Simulation summary

C$_{6}$H$_{6}$* → cyclo[CCHCHCHCHCH]* + H* on the Ru(0001) surface by rev-vdW-DF2 (remark: this method missed its lab check) → intrinsic activation energy of the surface step, from the adsorbed reactant 0.84 eV, transition-state energy relative to the gas-phase reactant -1.61 eV